We ran binary-encounter-Bethe (BEB) theory on Hartree-Fock orbitals with an ωB97M-V threshold on gaseous AlMe2(NH3) (name: amminedimethylaluminium) (remark: not checked against measurements) and found that its total electron-impact ionization cross section at 8 eV is 0.988 Å², its total electron-impact ionization cross section at 10 eV is 1.67 Å², its total electron-impact ionization cross section at 12 eV is 2.47 Å², its total electron-impact ionization cross section at 15 eV is 3.98 Å², its total electron-impact ionization cross section at 20 eV is 6.79 Å² and its total electron-impact ionization cross section at 30 eV is 10.5 Å².
We ran binary-encounter-Bethe (BEB) theory on Hartree-Fock orbitals with an ωB97M-V threshold on gaseous Ta(NEtMe)3 (name: tris(ethylmethylamido)tantalum) (remark: not checked against measurements; Hartree-Fock's electronic state may differ from DFT's) and found that its total electron-impact ionization cross section at 8 eV is 2.10 Å², its total electron-impact ionization cross section at 10 eV is 3.37 Å², its total electron-impact ionization cross section at 12 eV is 4.95 Å², its total electron-impact ionization cross section at 15 eV is 8.00 Å², its total electron-impact ionization cross section at 20 eV is 15.4 Å² and its total electron-impact ionization cross section at 30 eV is 26.5 Å².
When gaseous TaCl2Br (name: bromodichlorotantalum) is calculated with binary-encounter-Bethe (BEB) theory on Hartree-Fock orbitals with an ωB97M-V threshold (remark: not checked against measurements; Hartree-Fock's electronic state may differ from DFT's; a ground state's spin is unsure), the total electron-impact ionization cross section at 8 eV is 0.0265 Å², the total electron-impact ionization cross section at 10 eV is 0.252 Å², the total electron-impact ionization cross section at 12 eV is 0.623 Å², the total electron-impact ionization cross section at 15 eV is 2.30 Å², the total electron-impact ionization cross section at 20 eV is 6.03 Å² and the total electron-impact ionization cross section at 30 eV is 10.5 Å².
We ran binary-encounter-Bethe (BEB) theory on Hartree-Fock orbitals with an ωB97M-V threshold on gaseous AlH(NEt2) (name: (diethylamido)hydridoaluminium) (remark: not checked against measurements) and found that its total electron-impact ionization cross section at 8 eV is 0.218 Å², its total electron-impact ionization cross section at 10 eV is 0.781 Å², its total electron-impact ionization cross section at 12 eV is 1.47 Å², its total electron-impact ionization cross section at 15 eV is 3.05 Å², its total electron-impact ionization cross section at 20 eV is 6.68 Å² and its total electron-impact ionization cross section at 30 eV is 11.8 Å².
When gaseous Cu(PF3) (name: (trifluorophosphine)copper) is calculated with binary-encounter-Bethe (BEB) theory on Hartree-Fock orbitals with an ωB97M-V threshold (remark: not checked against measurements; Hartree-Fock's electronic state may differ from DFT's), the total electron-impact ionization cross section at 8 eV is 0.495 Å², the total electron-impact ionization cross section at 10 eV is 1.07 Å², the total electron-impact ionization cross section at 12 eV is 1.51 Å², the total electron-impact ionization cross section at 15 eV is 2.07 Å², the total electron-impact ionization cross section at 20 eV is 2.96 Å² and the total electron-impact ionization cross section at 30 eV is 4.90 Å².
We ran binary-encounter-Bethe (BEB) theory on Hartree-Fock orbitals with an ωB97M-V threshold on gaseous Mo(dmae)2 (name: bis(2-dimethylaminoethoxo)molybdenum) (remark: not checked against measurements; Hartree-Fock's electronic state may differ from DFT's; a ground state's spin is unsure) and found that its total electron-impact ionization cross section at 8 eV is 0.424 Å², its total electron-impact ionization cross section at 10 eV is 1.01 Å², its total electron-impact ionization cross section at 12 eV is 2.28 Å², its total electron-impact ionization cross section at 15 eV is 4.97 Å², its total electron-impact ionization cross section at 20 eV is 11.6 Å² and its total electron-impact ionization cross section at 30 eV is 22.0 Å².
When gaseous Al(SiH3)Cl (name: chloro(silyl)aluminium) is calculated with binary-encounter-Bethe (BEB) theory on Hartree-Fock orbitals with an ωB97M-V threshold (remark: not checked against measurements), the total electron-impact ionization cross section at 8 eV is 0.109 Å², the total electron-impact ionization cross section at 10 eV is 0.558 Å², the total electron-impact ionization cross section at 12 eV is 1.07 Å², the total electron-impact ionization cross section at 15 eV is 2.68 Å², the total electron-impact ionization cross section at 20 eV is 5.60 Å² and the total electron-impact ionization cross section at 30 eV is 9.06 Å².
When gaseous Ge(SH) (name: (sulfanyl)germanium) is calculated with binary-encounter-Bethe (BEB) theory on Hartree-Fock orbitals with an ωB97M-V threshold (remark: not checked against measurements), the total electron-impact ionization cross section at 8 eV is 0.160 Å², the total electron-impact ionization cross section at 10 eV is 0.633 Å², the total electron-impact ionization cross section at 12 eV is 1.54 Å², the total electron-impact ionization cross section at 15 eV is 2.98 Å², the total electron-impact ionization cross section at 20 eV is 5.01 Å² and the total electron-impact ionization cross section at 30 eV is 7.24 Å².
We ran binary-encounter-Bethe (BEB) theory on Hartree-Fock orbitals with an ωB97M-V threshold on gaseous GeMe2Br (name: bromodimethylgermanium) (remark: not checked against measurements) and found that its total electron-impact ionization cross section at 8 eV is 0.0153 Å², its total electron-impact ionization cross section at 10 eV is 0.339 Å², its total electron-impact ionization cross section at 12 eV is 0.945 Å², its total electron-impact ionization cross section at 15 eV is 2.67 Å², its total electron-impact ionization cross section at 20 eV is 5.88 Å² and its total electron-impact ionization cross section at 30 eV is 10.1 Å².
We ran binary-encounter-Bethe (BEB) theory on Hartree-Fock orbitals with an ωB97M-V threshold on gaseous SnH3(NiPr2) (name: (diisopropylamido)trihydridotin) (remark: not checked against measurements) and found that its total electron-impact ionization cross section at 8 eV is 0.0822 Å², its total electron-impact ionization cross section at 10 eV is 0.508 Å², its total electron-impact ionization cross section at 12 eV is 0.942 Å², its total electron-impact ionization cross section at 15 eV is 2.99 Å², its total electron-impact ionization cross section at 20 eV is 8.15 Å² and its total electron-impact ionization cross section at 30 eV is 15.7 Å².
We ran binary-encounter-Bethe (BEB) theory on Hartree-Fock orbitals with an ωB97M-V threshold on gaseous Ta(NEtMe) (name: (ethylmethylamido)tantalum) (remark: not checked against measurements; its ionization threshold is unsure; Hartree-Fock's electronic state may differ from DFT's) and found that its total electron-impact ionization cross section at 8 eV is 0.508 Å², its total electron-impact ionization cross section at 10 eV is 1.78 Å², its total electron-impact ionization cross section at 12 eV is 3.13 Å², its total electron-impact ionization cross section at 15 eV is 5.03 Å², its total electron-impact ionization cross section at 20 eV is 8.45 Å² and its total electron-impact ionization cross section at 30 eV is 12.9 Å².
We ran binary-encounter-Bethe (BEB) theory on Hartree-Fock orbitals with an ωB97M-V threshold on gaseous BaMe2 (name: dimethylbarium) (remark: not checked against measurements; too low, as an outer core shell is left out) and found that its total electron-impact ionization cross section at 8 eV is 0.529 Å², its total electron-impact ionization cross section at 10 eV is 1.87 Å², its total electron-impact ionization cross section at 12 eV is 3.00 Å², its total electron-impact ionization cross section at 15 eV is 5.33 Å², its total electron-impact ionization cross section at 20 eV is 8.28 Å² and its total electron-impact ionization cross section at 30 eV is 11.5 Å².
When gaseous HfCpMe (name: (cyclopentadienyl)(methyl)hafnium) is calculated with binary-encounter-Bethe (BEB) theory on Hartree-Fock orbitals with an ωB97M-V threshold (remark: not checked against measurements; Hartree-Fock's electronic state may differ from DFT's; spin-contaminated), the total electron-impact ionization cross section at 8 eV is 0.738 Å², the total electron-impact ionization cross section at 10 eV is 1.82 Å², the total electron-impact ionization cross section at 12 eV is 3.46 Å², the total electron-impact ionization cross section at 15 eV is 5.68 Å², the total electron-impact ionization cross section at 20 eV is 9.78 Å² and the total electron-impact ionization cross section at 30 eV is 15.2 Å².
We ran binary-encounter-Bethe (BEB) theory on Hartree-Fock orbitals with an ωB97M-V threshold on gaseous TaO(OH) (name: hydroxooxotantalum) (remark: not checked against measurements; Hartree-Fock's electronic state may differ from DFT's; spin-contaminated) and found that its total electron-impact ionization cross section at 8 eV is 0.0642 Å², its total electron-impact ionization cross section at 10 eV is 0.656 Å², its total electron-impact ionization cross section at 12 eV is 1.18 Å², its total electron-impact ionization cross section at 15 eV is 2.00 Å², its total electron-impact ionization cross section at 20 eV is 3.64 Å² and its total electron-impact ionization cross section at 30 eV is 5.82 Å².
We ran binary-encounter-Bethe (BEB) theory on Hartree-Fock orbitals with an ωB97M-V threshold on gaseous RuCl(CO)4 (name: tetracarbonylchlororuthenium) (remark: not checked against measurements; Hartree-Fock's electronic state may differ from DFT's) and found that its total electron-impact ionization cross section at 8 eV is 0.0108 Å², its total electron-impact ionization cross section at 10 eV is 0.184 Å², its total electron-impact ionization cross section at 12 eV is 0.667 Å², its total electron-impact ionization cross section at 15 eV is 2.12 Å², its total electron-impact ionization cross section at 20 eV is 4.73 Å² and its total electron-impact ionization cross section at 30 eV is 10.2 Å².
When gaseous Sr(allyl) (name: (allyl)strontium) is calculated with binary-encounter-Bethe (BEB) theory on Hartree-Fock orbitals with an ωB97M-V threshold (remark: not checked against measurements), the total electron-impact ionization cross section at 8 eV is 3.08 Å², the total electron-impact ionization cross section at 10 eV is 4.80 Å², the total electron-impact ionization cross section at 12 eV is 6.01 Å², the total electron-impact ionization cross section at 15 eV is 7.60 Å², the total electron-impact ionization cross section at 20 eV is 9.80 Å² and the total electron-impact ionization cross section at 30 eV is 12.3 Å².
When gaseous La(CF3)2 (name: bis(trifluoromethyl)lanthanum) is calculated with binary-encounter-Bethe (BEB) theory on Hartree-Fock orbitals with an ωB97M-V threshold (remark: not checked against measurements; Hartree-Fock's electronic state may differ from DFT's), the total electron-impact ionization cross section at 8 eV is 0.732 Å², the total electron-impact ionization cross section at 10 eV is 1.34 Å², the total electron-impact ionization cross section at 12 eV is 1.80 Å², the total electron-impact ionization cross section at 15 eV is 2.61 Å², the total electron-impact ionization cross section at 20 eV is 3.97 Å² and the total electron-impact ionization cross section at 30 eV is 7.36 Å².
We ran binary-encounter-Bethe (BEB) theory on Hartree-Fock orbitals with an ωB97M-V threshold on gaseous MgH (name: magnesium monohydride) (remark: not checked against measurements) and found that its total electron-impact ionization cross section at 8 eV is 0.414 Å², its total electron-impact ionization cross section at 10 eV is 1.08 Å², its total electron-impact ionization cross section at 12 eV is 1.88 Å², its total electron-impact ionization cross section at 15 eV is 2.93 Å², its total electron-impact ionization cross section at 20 eV is 3.98 Å² and its total electron-impact ionization cross section at 30 eV is 4.73 Å².
We ran binary-encounter-Bethe (BEB) theory on Hartree-Fock orbitals with an ωB97M-V threshold on gaseous Mo(NtBu)2(NMe2)2 (name: bis(tert-butylimido)bis(dimethylamido)molybdenum) (remark: not checked against measurements; Hartree-Fock's electronic state may differ from DFT's) and found that its total electron-impact ionization cross section at 8 eV is 0.221 Å², its total electron-impact ionization cross section at 10 eV is 0.842 Å², its total electron-impact ionization cross section at 12 eV is 2.15 Å², its total electron-impact ionization cross section at 15 eV is 5.51 Å², its total electron-impact ionization cross section at 20 eV is 14.9 Å² and its total electron-impact ionization cross section at 30 eV is 29.4 Å².
When gaseous Ni(CO)2(OH2) (name: aquadicarbonylnickel) is calculated with binary-encounter-Bethe (BEB) theory on Hartree-Fock orbitals with an ωB97M-V threshold (remark: not checked against measurements; its ionization threshold is unsure; Hartree-Fock's electronic state may differ from DFT's), the total electron-impact ionization cross section at 8 eV is 0.0679 Å², the total electron-impact ionization cross section at 10 eV is 0.250 Å², the total electron-impact ionization cross section at 12 eV is 0.573 Å², the total electron-impact ionization cross section at 15 eV is 1.13 Å², the total electron-impact ionization cross section at 20 eV is 2.59 Å² and the total electron-impact ionization cross section at 30 eV is 5.78 Å².
When gaseous Zr(OH)2 (name: dihydroxozirconium) is calculated with binary-encounter-Bethe (BEB) theory on Hartree-Fock orbitals with an ωB97M-V threshold (remark: not checked against measurements; its ionization threshold is unsure; Hartree-Fock's electronic state may differ from DFT's; a ground state's spin is unsure), the total electron-impact ionization cross section at 8 eV is 0.545 Å², the total electron-impact ionization cross section at 10 eV is 1.28 Å², the total electron-impact ionization cross section at 12 eV is 1.89 Å², the total electron-impact ionization cross section at 15 eV is 2.88 Å², the total electron-impact ionization cross section at 20 eV is 4.56 Å² and the total electron-impact ionization cross section at 30 eV is 6.72 Å².
We ran binary-encounter-Bethe (BEB) theory on Hartree-Fock orbitals with an ωB97M-V threshold on gaseous Sn(NHMe)(NEtMe) (name: (ethylmethylamido)(methylamido)tin) (remark: not checked against measurements) and found that its total electron-impact ionization cross section at 8 eV is 0.181 Å², its total electron-impact ionization cross section at 10 eV is 1.31 Å², its total electron-impact ionization cross section at 12 eV is 2.55 Å², its total electron-impact ionization cross section at 15 eV is 4.59 Å², its total electron-impact ionization cross section at 20 eV is 8.93 Å² and its total electron-impact ionization cross section at 30 eV is 15.1 Å².
When gaseous LuMe (name: methyllutetium) is calculated with binary-encounter-Bethe (BEB) theory on Hartree-Fock orbitals with an ωB97M-V threshold (remark: not checked against measurements; Hartree-Fock's electronic state may differ from DFT's), the total electron-impact ionization cross section at 8 eV is 0.693 Å², the total electron-impact ionization cross section at 10 eV is 1.61 Å², the total electron-impact ionization cross section at 12 eV is 2.53 Å², the total electron-impact ionization cross section at 15 eV is 3.75 Å², the total electron-impact ionization cross section at 20 eV is 5.53 Å² and the total electron-impact ionization cross section at 30 eV is 7.40 Å².
When gaseous 4-MeOC6H4NH2 (name: 4-methoxyaniline) is calculated with binary-encounter-Bethe (BEB) theory on Hartree-Fock orbitals with an ωB97M-V threshold (remark: not checked against measurements), the total electron-impact ionization cross section at 8 eV is 0.148 Å², the total electron-impact ionization cross section at 10 eV is 0.776 Å², the total electron-impact ionization cross section at 12 eV is 1.60 Å², the total electron-impact ionization cross section at 15 eV is 3.10 Å², the total electron-impact ionization cross section at 20 eV is 6.56 Å² and the total electron-impact ionization cross section at 30 eV is 12.3 Å².